HSE06 (relaxed in HSE06) run on substitutional N at the O site in amorphous InGaZnO4, O site with Ga–O = 1.86 Å, Zn–O = 1.97 Å and In–O = 2.21 Å before defect formation (remark: a learned potential made the glass; not checked against measurements, and a related check on crystals missed; one site in one model) finished: reaction energy of filling the O vacancy (negative if favourable) (from ½N2, charge 0 when empty and -1 when filled, Fermi level at the conduction band minimum) = -0.11 eV, reaction energy of filling the O vacancy (negative if favourable) (from ½N2, charge +2 when empty and -1 when filled, Fermi level at the conduction band minimum) = -0.33 eV